* CoGa(111)/rhombohedral Al2O3(0001) interface: r²SCAN+rVV10 (remark: this method failed a lab check: work of separation) work of separation per unit area 1.48 J/m2
* MgCl2(0001)/CaZn2As2(0001) interface: r²SCAN+rVV10 work of separation per unit area 0.222 J/m2, closest atomic contact across the interface 3.18 angstrom, interface dipole (ID) -0.351 eV
* Fm-3m Co2FeAl(100) on Pm-3m BaSnO3(100): r²SCAN+rVV10 (remark: this method failed a lab check: work of separation) work of separation per unit area 3.08 J/m2
* CaO(100)/YN(100) interface, coincidence cell 2: r²SCAN+rVV10 work of separation per unit area 0.498 J/m2, closest atomic contact across the interface 2.61 angstrom, interface dipole (ID) -0.517 eV
* Cr(110)/MoC(10−10) (tungsten carbide type): r²SCAN+rVV10 interface separation energy 5.40 J/m2, min(W_sep, 2γ_metal) 5.40 J/m2, angle of contact 43.6 degrees, interfacial separation 1.56 angstrom
* Im-3m Mo(110) on Fm-3m CaF2(110), fit 2: r²SCAN+rVV10 (remark: this method failed a lab check: work of separation) work of separation per unit area 0.678 J/m2
* BeO(10-10)/RbCaF3(100) interface, coincidence cell 2: r²SCAN+rVV10 work of separation per unit area 1.28 J/m2, closest atomic contact across the interface 1.64 angstrom, interface dipole (ID) 2.33 eV
* PtCoO2(0001)/CaO(100) interface: r²SCAN+rVV10 (remark: this method failed a lab check: work of separation) work of separation per unit area 1.81 J/m2
* P63/mmc BN(0001) on P41212 TeO2(101): r²SCAN+rVV10 work of separation per unit area 0.310 J/m2, closest atomic contact across the interface 3.09 angstrom, interface dipole (ID) -0.207 eV
* ScSi(001)/AlN(10-10) interface: r²SCAN+rVV10 (remark: this method failed a lab check: work of separation) work of separation per unit area 1.70 J/m2
* ThS2(001)/AlTaO4(010) interface: r²SCAN+rVV10 work of separation per unit area 0.899 J/m2, closest atomic contact across the interface 2.33 angstrom, interface dipole (ID) 0.439 eV
* InF3(0001)/CaF2(111) interface: r²SCAN+rVV10 work of separation per unit area 0.593 J/m2, closest atomic contact across the interface 2.03 angstrom, interface dipole (ID) 0.638 eV
* CaTe(100)/CdP2(010) interface: r²SCAN+rVV10 work of separation per unit area 0.498 J/m2, closest atomic contact across the interface 2.77 angstrom, interface dipole (ID) -0.598 eV
* Ru7B3(0001)/Rb2SnCl6(111) interface: r²SCAN+rVV10 (remark: this method failed a lab check: work of separation) work of separation per unit area 1.24 J/m2
* Pbcn W2C(010) on F-43m BAs(110): r²SCAN+rVV10 (remark: this method failed a lab check: work of separation) work of separation per unit area 3.82 J/m2
* KI(110)/Ga7Te10(01-12) interface, coincidence cell 2: r²SCAN+rVV10 work of separation per unit area 0.382 J/m2, closest atomic contact across the interface 2.62 angstrom, interface dipole (ID) -0.846 eV